First-principles data

Mn(VO)2(PO4)2 (P21/c) by r2SCAN+U → Mn 3d PDOS per atom integrated over occupied states 5.1, VBM-referenced center of mass of the occupied Mn 3d partial DOS -2.57 eV, V 3d PDOS per atom integrated over occupied states 3.0, VBM-referenced center of mass of the occupied V 3d partial DOS -3.48 eV, P 3p PDOS per atom integrated over occupied states 1.0, VBM-referenced center of mass of the occupied P 3p partial DOS -6.44 eV
monoclinic PdMo6Te6 (C2) by r2SCAN+rVV10 → Te 5p PDOS per atom integrated over occupied states 4.2, occupied Te 5p band center relative to the Fermi level -3.05 eV
monoclinic CoInNbS3 (P21/m) by DFT (r2SCAN) → S 3p PDOS per atom integrated over occupied states 4.5, occupied S 3p band center relative to the Fermi level -4.28 eV
orthorhombic SbP5O14 (Pnma) by DFT (r2SCAN) → O 2p PDOS per atom integrated over occupied states 4.9, VBM-referenced center of mass of the occupied O 2p partial DOS -3.36 eV